{"formula": "α-cristobalite SiO2(101) with single silanols (one OH per surface Si) at 4.9 per nm²", "case": "reaction O-Co(C5H5)* + N2H4 → O-Co(NHNH2)* + CpH (co-reactant's ligand exchange; following O-H* + CoCp2 → O-Co(C5H5)* + CpH; the grafted Co is bonded to one O and one OH of the surface), surface supercell of 1.63 nm²", "xc": "transition-state theory on ωB97M-V//r2SCAN+rVV10", "remark": "r2SCAN+rVV10 missed its lab check on barriers; a lower path may exist; a spin crossing wasn't calculated; its electronic state is in doubt; the reference surface isn't in its lowest form; this method's largest rise lies between other states", "lg(r/s⁻¹) per free surface site, gas → TS, 1 Torr, 300 °C": -5.7, "lg(r/s⁻¹) per free surface site, gas → TS, 1 Torr, 400 °C": -4.8}
{"formula": "Ge(111), with one H on each top Ge atom", "case": "reaction Ge-H* + Si2Cl6 → Ge-Si(SiCl3)Cl2* + HCl (ligand exchange on a hydrogen-ended surface; SiCl3 = trichlorosilyl), 1.25 nm² cell", "xc": "transition-state theory on HSE06-D3(BJ)//r2SCAN+rVV10 with a ωB97M-V cluster correction", "remark": "not checked against measurements", "lg(r/s⁻¹) per free surface site, gas → TS, 1 Torr, 100 °C": -24.6, "lg(r/s⁻¹) per free surface site, gas → TS, 1 Torr, 200 °C": -19.2, "lg(r/s⁻¹) per free surface site, gas → TS, 1 Torr, 300 °C": -15.7, "lg(r/s⁻¹) per free surface site, gas → TS, 1 Torr, 400 °C": -13.2, "log10 of the rate constant in s⁻¹ from the adsorbed state at 100 °C": -18.5, "log10 of the rate constant in s⁻¹ from the adsorbed state at 200 °C": -11.9}